crystal; space group; system; method; remark; initial-state O 1s BE shift vs. pristine bulk (one atom, 3.2 Å from defect center) [eV]; initial-state O 1s BE shift vs. pristine bulk (one atom, 3.3 Å from defect center) [eV]; initial-state O 1s BE shift vs. pristine bulk (one atom, 3.7 Å from defect center) [eV]; initial-state O 1s BE shift vs. pristine bulk (one atom, 4.1 Å from defect center) [eV]
indium gallium zinc oxide InGaZnO4; P2/m; Sn–vacancy complex (Sn_In–V_Zn), Ga and Zn ordered in rows, charge -1, on the In site with 6 O at 2.17 to 2.23 Å; r2SCAN; such values missed their lab check; -1.18; -1.16; 0.16; -0.94